Q: What does r2SCAN give for Pd substituting for Ni (next to 5 Co, 2 Fe and 5 Ni) in Fe2Co3Ni4 (space group C2/m) (1 in 16)?
A: The substitution energy is 0.27 eV.

Task: estimate the HSE06 result for hexagonal intermetallic EuHgPb (10-10) (space group P6<sub>3</sub>mc, hexagonal) (12.9 Å film).
Answer: net moment 2.40 μB/atom